Crystal  Theory  n-type SBH [eV]
Sn(100) on SnO2(100) (rutile structure)  r2SCAN+rVV10 with HSE06 band edges  -0.76